alpha-quartz SiO2 (P3221), Al substitutional on Si (AlSi) / r2SCAN meta-GGA / transition level ε(0/+) measured from the VBM: -0.19 eV / transition level ε(-/0) measured from the VBM: 0.85 eV
bixbyite In2O3 (Ia-3), vacancy on the O sublattice (VO) / PBE0 / transition level ε(+/2+) measured from the VBM: 2.93 eV
Sr3MoO6 (P21/c), vacancy on the O sublattice (VO), reduced coordinates (0.18, 0.05, 0.28), position 4e / r²SCAN with HSE06 band edges (remark: further charges may be stable; From another starting structure this defect rearranged the whole cell, so a lower form exists, its energies are upper limits, and its levels may be wrong) / transition level ε(+/2+) measured from the VBM: 2.55 eV / transition level ε(+/2+) measured down from the CBM: 1.14 eV
monoclinic HfO2 (P21/c), Si on Hf's site next to Zr on Hf's site / HSE06 hybrid DFT (remark: some electrons of Si_Hf–Zr_Hf(-2) may be the host's own) / transition level ε(2-/-) measured from the VBM: 4.96 eV / transition level ε(2-/-) measured down from the CBM: 0.72 eV
KGaH4 (Pnma), Si substitutional on Ga (SiGa) / DD-RSH-CAM / transition level ε(-/+) measured from the VBM: 5.88 eV / transition level ε(-/+) measured down from the CBM: 2.35 eV
CuHg2AlS4 (I-4), Cu on Hg's site, site 2b at 0 0 0.5 / HSE06 hybrid DFT (remark: further charges may be stable) / transition level ε(-/0) measured from the VBM: 0.44 eV / transition level ε(-/0) measured down from the CBM: 0.89 eV
YCuS2 (Pnma), antisite Y on the Cu sublattice (YCu) / HSE06 hybrid DFT / transition level ε(+/2+) measured from the VBM: 1.94 eV / transition level ε(+/2+) measured down from the CBM: 0.72 eV / transition level ε(0/+) measured from the VBM: 2.35 eV / transition level ε(0/+) measured down from the CBM: 0.32 eV / transition level ε(-/0) measured from the VBM: 2.47 eV / transition level ε(-/0) measured down from the CBM: 0.20 eV
AgGaGeS4 (I-4), S vacancy / DD-RSH-CAM / transition level ε(0/2+) measured from the VBM: 1.19 eV / transition level ε(0/2+) measured down from the CBM: 2.54 eV / transition level ε(-/0) measured from the VBM: 2.54 eV / transition level ε(-/0) measured down from the CBM: 1.19 eV / transition level ε(2-/-) measured from the VBM: 3.03 eV / transition level ε(2-/-) measured down from the CBM: 0.71 eV
R-Nb2O5, vacancy on the O sublattice (VO), lattice site 4i, frac. coords [0.15, 0, 0.51] / HSE06 hybrid DFT (remark: further charges may be stable) / transition level ε(+/2+) measured from the VBM: 3.42 eV / transition level ε(+/2+) measured down from the CBM: 0.39 eV
Cs3Y(PO4)2 (P21), vanadium substitutional on Y, site 2a: 0.16 0.15 0.66 / DD-RSH-CAM / transition level ε(2-/-) measured from the VBM: 8.53 eV / transition level ε(2-/-) measured down from the CBM: 0.29 eV
Ta2Ni3S8 (Pbam), Ti on Ta's site / HSE06 hybrid DFT / transition level ε(-/0) measured from the VBM: 0.38 eV / transition level ε(-/0) measured down from the CBM: 0.71 eV
orthorhombic MgSiN2 (Pna21), Si vacancy / r²SCAN with HSE06 band edges / transition level ε(4-/3-) measured from the VBM: 4.56 eV / transition level ε(4-/3-) measured down from the CBM: 0.97 eV
PrInO3 perovskite, vacancy on the In sublattice (VIn) / r²SCAN with HSE06 band edges (remark: further charges may be stable; 4f levels left out) / transition level ε(2-/+) measured from the VBM: 1.11 eV / transition level ε(2-/+) measured down from the CBM: 3.10 eV / transition level ε(3-/2-) measured from the VBM: 1.30 eV / transition level ε(3-/2-) measured down from the CBM: 2.90 eV
CaGa2Se4 (I422), H interstitial (H_{i}) / HSE06 hybrid DFT / transition level ε(-/+) measured from the VBM: 1.84 eV / transition level ε(-/+) measured down from the CBM: 0.79 eV
hexagonal BaTiO3 (P63/mmc), native O interstitial (O_{i}) / DD-RSH-CAM (remark: further charges may be stable; The perfect crystal gains by a distortion that a defect or a carrier set off in another calculation, so it is probably unstable at 0 K, and these numbers are for the undistorted form) / transition level ε(2-/0) measured from the VBM: 3.04 eV / transition level ε(2-/0) measured down from the CBM: 1.24 eV
Sr6Pd5O15 (C2), F substitutional on O (FO), 4c position, (x, y, z) = (0.14, 0.85, 0.85) / r²SCAN with HSE06 band edges / transition level ε(0/+) measured from the VBM: 1.31 eV / transition level ε(0/+) measured down from the CBM: 1.24 eV / transition level ε(-/0) measured from the VBM: 1.65 eV / transition level ε(-/0) measured down from the CBM: 0.90 eV
tetragonal scheelite BiVO4, Cl substitutional on O (Cl_{O}) / r²SCAN with HSE06 band edges / transition level ε(0/+) measured from the VBM: 2.23 eV / transition level ε(0/+) measured down from the CBM: 1.06 eV
AlN, Ca substitutional on Al complexed with a S substitutional on N (CaAl–SN) / PBE0 (remark: at or just beyond a band edge in HSE06) / transition level ε(-/0) measured from the VBM: 6.00 eV / transition level ε(-/0) measured down from the CBM: 0.32 eV
CdBe2Se3 (Fdd2), antisite Cd on the Se sublattice (CdSe), Wyckoff 16b, (x, y, z) = (0.03, 0.42, 0.62) / HSE06 hybrid DFT / transition level ε(2-/-) measured from the VBM: 3.30 eV / transition level ε(2-/-) measured down from the CBM: 0.04 eV
4H-SiC (P63mc), C on Si's site next to S on C's site / HSE06 hybrid DFT (remark: C_Si–S_C(+2) can rearrange into a lower defect; C_Si–S_C can rearrange into a lower defect) / transition level ε(+/2+) measured from the VBM: 1.50 eV / transition level ε(+/2+) measured down from the CBM: 1.64 eV
β-HgS (F-43m), H interstitial (H_{i}) / r²SCAN+rVV10 with HSE06 band edges / transition level ε(0/+) measured from the VBM: 0.39 eV / transition level ε(0/+) measured down from the CBM: 0.00 eV
Rb2In2(Te4O10)(TeO3)2 (P-1), antisite Te on the In sublattice (TeIn), 1f site at (0.5, 0, 0.5) / HSE06 hybrid DFT / transition level ε(+/3+) measured from the VBM: 1.36 eV / transition level ε(+/3+) measured down from the CBM: 2.95 eV
Pb2O3 (R-3), vacancy on the O sublattice (VO) / DD-RSH-CAM / transition level ε(0/2+) measured from the VBM: 1.45 eV / transition level ε(0/2+) measured down from the CBM: 1.38 eV / transition level ε(2-/0) measured from the VBM: 2.27 eV / transition level ε(2-/0) measured down from the CBM: 0.56 eV
Ba2LaBiO6 (C2/m), K on Ba's site / DD-RSH-CAM / transition level ε(+/2+) measured from the VBM: 1.41 eV / transition level ε(+/2+) measured down from the CBM: 3.22 eV / transition level ε(-/+) measured from the VBM: 1.61 eV / transition level ε(-/+) measured down from the CBM: 3.02 eV
Sr(NO3)2 (Pa-3), Li on Sr's site / r²SCAN with HSE06 band edges (remark: further charges may be stable) / transition level ε(-/0) measured from the VBM: 2.44 eV / transition level ε(-/0) measured down from the CBM: 3.44 eV
zircon-type HfSiO4, P substitutional on Si complexed with a Ti substitutional on Hf (PSi–TiHf) / r2SCAN meta-GGA (remark: P_Si–Ti_Hf(-5) may not be converged) / transition level ε(5-/3-) measured from the VBM: 6.01 eV
PbTi3O7 (P21/m), Tl on Pb's site / r²SCAN with HSE06 band edges / transition level ε(-/+) measured from the VBM: 1.32 eV / transition level ε(-/+) measured down from the CBM: 1.99 eV
MgBe2Te3 (Cc), Al substitutional on Be (AlBe), site 4a: 0.5 0.24 0.99 / DD-RSH-CAM (remark: further charges may be stable) / transition level ε(-/+) measured from the VBM: 2.53 eV / transition level ε(-/+) measured down from the CBM: 0.57 eV
orthorhombic Ba2In2O5, K substitutional on Ba (KBa) / DD-RSH-CAM (remark: further charges may be stable) / transition level ε(-/0) measured from the VBM: 0.84 eV / transition level ε(-/0) measured down from the CBM: 2.42 eV
Si, S on a lattice site complexed with Sn on a lattice site (SSi–SnSi) / HSE06 hybrid DFT / transition level ε(+/2+) measured from the VBM: 0.61 eV / transition level ε(+/2+) measured down from the CBM: 0.53 eV / transition level ε(0/+) measured from the VBM: 0.96 eV / transition level ε(0/+) measured down from the CBM: 0.19 eV
Mg2Mo3O8 (P63mc), Al on Mg's site, site 2b at 1/3 2/3 0 / HSE06 hybrid DFT / transition level ε(0/+) measured from the VBM: 2.56 eV / transition level ε(0/+) measured down from the CBM: 0.42 eV
SnGeTe2 (R3m), interstitial H / DD-RSH-CAM / transition level ε(-/0) measured from the VBM: 0.00 eV / transition level ε(-/0) measured down from the CBM: 0.19 eV